DFT results

formula & symmetry & case & theory & remark & work function Φ [eV] \\
\hline
TiSi2 (titanium disilicide) & No. 63 & freestanding 1.82 nm thick membrane with (110) surface orientation, made, 32-layer slab, Si-terminated on both sides, outermost Si–Si interlayer spacing 0.40 Å before relaxation & PBEsol on rescaled r²SCAN geometries & this method missed its lab check on elements' work functions & 4.95 \\